{"formula": "aqueous [Fe(NH3)4(H2O)2]³⁺", "case": "octahedral, sextet", "xc": "ωB97M-V/SMD//B3LYP-D4 with no outer waters", "intrinsic atomic orbital (IAO) charge of the Fe atom [e]": 1.94, "mean q_IAO per NH₃ ligand [e]": 0.19, "average H2O ligand charge (IAO) [e]": 0.14, "maximum hydrogen IAO charge [e]": 0.454, "Nα − Nβ on Fe": 4.38}
{"formula": "aqueous [Fe(C2O4)(H2O)4]⁺", "case": "octahedral, sextet, ligand bound by 2 carboxyl O; ligand, in any protonation state: oxalate", "xc": "ωB97M-V/SMD//B3LYP-D4 with no outer waters", "intrinsic atomic orbital (IAO) charge of the Fe atom [e]": 1.95, "intrinsic atomic orbital charge on the oxalate ligand [e]": -1.48, "average H2O ligand charge (IAO) [e]": 0.13, "maximum hydrogen IAO charge [e]": 0.452, "Nα − Nβ on Fe": 4.35}
{"formula": "aqueous [Fe(NH3)(H2O)5]³⁺", "case": "octahedral, sextet", "xc": "ωB97M-V/SMD//B3LYP-D4 with no outer waters", "intrinsic atomic orbital (IAO) charge of the Fe atom [e]": 2.00, "intrinsic atomic orbital charge on the ammonia ligand [e]": 0.22, "average H2O ligand charge (IAO) [e]": 0.15, "maximum hydrogen IAO charge [e]": 0.459, "Nα − Nβ on Fe": 4.41}
{"formula": "aqueous species Fe(C2H3O3)(H2O)4²⁺", "case": "octahedral, sextet, ligand bound by 1 alcohol O and 1 carboxyl O, protonated at carboxyl O; ligand, in any protonation state: glycolate", "xc": "ωB97M-V/SMD//B3LYP-D4 with no outer waters", "intrinsic atomic orbital (IAO) charge of the Fe atom [e]": 1.89, "intrinsic atomic orbital charge on the glycolate ligand [e]": -0.40, "average H2O ligand charge (IAO) [e]": 0.13, "maximum hydrogen IAO charge [e]": 0.451, "Nα − Nβ on Fe": 4.28}
{"formula": "aqueous species Fe(C6H5O2)(H2O)4²⁺", "case": "octahedral, sextet, ligand bound by 1 phenolic O and 1 phenolic OH, protonated at coordinated phenolic O; ligand, in any protonation state: catecholate", "xc": "ωB97M-V/SMD//B3LYP-D4 with no outer waters", "remark": "a ligand is largely a radical, so the oxidation state is only formal", "intrinsic atomic orbital (IAO) charge of the Fe atom [e]": 1.50, "intrinsic atomic orbital charge on the catecholate ligand [e]": 0.10, "average H2O ligand charge (IAO) [e]": 0.10, "maximum hydrogen IAO charge [e]": 0.456, "Nα − Nβ on Fe": 3.85}